Computed values

Compound & Symmetry & Method & ΔE$_f$ [eV atom⁻¹] \\
\hline
V$_2$ScYSi$_4$S$_4$ & #107 & SevenNet-0 (machine-learned potential) & -0.8 \\